crystal; symmetry; system; functional; result
BaLuCuSe3; Cmcm; -; r2SCAN meta-GGA; bulk modulus 53 GPa
Y7Cu16Sc8AlTe32; C2/m; -; HSEsol; volume 26.4 Å³/atom
Y7PuB16; P6/mmm; -; r2SCAN meta-GGA; "largest atomic moment 4.32 μB; magnetisation 0.00 T; size of the spin polarisation at Fermi level 0.00 %; lead of parallel spins over the best other order -5 meV per magnetic atom"
CuMn2AlO6 (copper manganese aluminum oxide); P-1, No. 2; (-113)-oriented surface, on: cation; r²SCAN+U; adsorption energy of H2O on a metal or metalloid ion -1.52 eV
Hg2Mg10B18O39; P3m1, No. 156; -; HSE06 hybrid DFT; theoretical band gap 5.00 eV
Sn7Ti3ScSbO16; P2/m, No. 10; -; r2SCAN meta-GGA; volume 15.7 Å³/atom
Rb7Ce3GdMnS12; C2; -; r²SCAN+rVV10; bulk modulus 41 GPa
Hg4TeSeS2; I-42m; -; r²SCAN+rVV10; "elongation of the equilibrium shape 1; flatness of the equilibrium shape 1.24; share of the equilibrium shape on its main form of face 41 %; mean surface energy of the equilibrium shape 0.29 J/m²; formation energy of a 5 nm particle -0.113 eV per atom; sphericity of the equilibrium shape 0.94"